DFT results

| Compound | Symmetry | Case | experimental value | Functional | Remark | Result |
|---|---|---|---|---|---|---|
| HfC (hafnium monocarbide) | P6_3mc | N substituting for C (NC) (site 2 of 2), 1-in-16 replacement | - | DFT (PBE) | - | length of lattice vector a 3.667 Å; lattice parameter c 10.71 Å; avg. dopant–NN distance (4 neighbors) 2.163 Å; lattice volume change on a per-atom basis -0.914 % |
| Nb3Br8 (triniobium octabromide) | R-3m | two-dimensional (2D) nanosheet, 3 monolayers | - | PBE+D3(BJ) | - | mean nearest-neighbour distance 2.621 Å; geometric thickness (center to center of the outermost atoms) 16.65 Å; mean interlayer d-spacing 6.457 Å |
| ZrTa2C3 | Pmmn | (010) surface, 6.8 Å film | - | DFT (PBE) | - | surface energy per unit area 1.45 J/m² |
| rh-indium sesquioxide | - | (10-11)-oriented surface, 6.9 Å thick layer | - | PET-OMat-S+D3(BJ) (machine-learned potential) | - | surface energy per unit area 1.11 J/m² |
| InBiSnTe4 | R3m | two-dimensional (2D) nanosheet, 2 monolayers | - | DFT-LDA | doubtful | EA 4.70 eV |
| ZrSSe | P3m1 | two-dimensional (2D) nanosheet, 4 monolayers | - | PBE+D3(BJ) | - | cleavage energy E_cl 0.45 J/m² |
| NiTi | P21/m | (010) surface, 6.0 Å film | - | r²SCAN+rVV10 | - | work function Φ 4.35 eV |
| Ba3MgNb2O9 (barium magnesium niobium oxide) | P-3m1 | Ti substituting for Nb (TiNb), with 25% titanium | - | LAK | doubtful: the cells may be in different spin or electronic states, so their differences needn't come from the stated change | net spin magnetisation per cell 1 Bohr magnetons; highest spin moment of any atom 0.137 Bohr magnetons |
| NbSbF | R3m | (11-20)-oriented surface, 6.1 Å thick layer | - | DFT (PBEsol) | - | surface energy per unit area 0.32 J/m² |
| TaMo | - | (010) film, about 14 Å thick ({110} on the underlying cubic axes), with W for the outermost Ta | - | DFT (r2SCAN) | - | electronic density of states near the Fermi level (within about 0.2 eV) 0.614 states/eV per atom |
| CsCl-type AgSc | - | (110)-oriented surface, 12.2 Å thick layer | - | DFT (PBE) | - | work function Φ 3.60 eV |
| zinc blende SiGe | - | - | Si0.5Ge0.5 (alloy, amorphous): optical gap 1.43 eV (film, hydrogenated a-Si,Ge:H, about 50 at.% Ge, magnetron sputtered, Tauc plot) | DFT (PBE) | - | calculated band gap 0.62 eV |